ZnCdTe2 (Pm); DFT (LDA) (remark: doubtful: it includes the strain energy of another functional's geometry); mixing energy relative to ZnTe and CdTe in the R3m structure 10.58 meV/atom